When H2O adsorbed on bare Rh(111) (coverage 1.01 per nm², intact) is calculated with r²SCAN+rVV10, the min. d(O–Rh), adsorbate O to surface Rh is 2.24 Å and the largest change in O–H bond distance upon adsorption is 0.009 Å.